DFT results

Task: estimate the PBEsol+DMFT result for Ni substituting for Si (site 3 of 3) in 6H-SiC [P63mc] (1 in 24).
Answer: largest persistent d-electron local moment in the paramagnet 0.214 μ_B and maximum equal-time d-shell moment 1.050 μ_B

Task: estimate the r2SCAN+SOC result for the PtAgBi$_{2}$(10$\bar{1}$0) surface [P$\bar{3}$m1] (11.5 Å thick film).
Answer: near-Fermi-level density of states (DOS, window half-width ≈ 0.2 eV) 0.417 states/eV per atom

Q: What does GGA-PBEsol give for CoCu$_{7}$ [I4/mmm]?
A: The a-axis length is 5.021 Å and the cell length c is 7.105 Å.

Q: What does revTPSS give for KAuTe$_{2}$ [P4/mbm] (remark: doubtful: it includes the strain energy of another functional's geometry)?
A: The E$_{f}$ is -0.48 eV per atom.

Task: estimate the TM result for Fe$_{2}$Ru$_{4}$InGa [P4/mmm].
Answer: near-Fermi-level density of states (DOS, window half-width ≈ 0.4 eV) 0.812 states/eV per atom, spin polarization near the Fermi level 46.27 % and maximum spin magnetic moment on a single atom 2.946 μ_B

Task: estimate the LDA result for a neutral Nb-on-Si antisite (site 1 of 3) in Ta2NbSi3C6 [P3m1] (36-atom cell, from the pure elements) (remark: doubtful: it includes the strain energy of another functional's geometry).
Answer: formation enthalpy 1.15 eV

Task: estimate the HSEsol+SOC result for the CaTi$_{2}$WO$_{8}$(100) surface [C2/m] (10.5 Å thick film).
Answer: theoretical VBM–CBM gap 3.17 eV

Q: What does r2SCAN+rVV10 give for Fe substituting for Sn in IrSn [P-3m1] (1 in 18)?
A: The near-Fermi-level density of states (DOS, window half-width ≈ 0.4 eV) is 0.428 states/eV per atom, the spin polarization near the Fermi level is -3.90 % and the maximum spin magnetic moment on a single atom is 3.500 μ_B.

Task: estimate the r2SCAN+D3(BJ) result for a two-dimensional crystal of Hf$_{2}$PtS$_{3}$Se$_{3}$ [Cm] (thickness 1 layer).
Answer: hole effective mass (harmonic mean over directions) 0.291 m0

Task: estimate the HSE06 result for Pt at the Ru position in BaRuIn$_{3}$ [R$\bar{3}$m] (substitution level 1/7).
Answer: near-Fermi-level density of states (DOS, window half-width ≈ 0.4 eV) 0.445 states/eV per atom

Task: estimate the HSE06 result for the MgZrAg(110) surface [P4/nmm] (11.6 Å thick film) (remark: doubtful: it includes the strain energy of another functional's geometry).
Answer: E$_{surf}$ 1.42 J m⁻²

Task: estimate the HSE06 result for a neutral O monovacancy (2-fold site) in Sr$_{3}$Ta$_{2}$O$_{8}$ [R$\bar{3}$m] (52-atom supercell, elemental reference states) (remark: doubtful: it includes the strain energy of another functional's geometry).
Answer: formation enthalpy 5.54 eV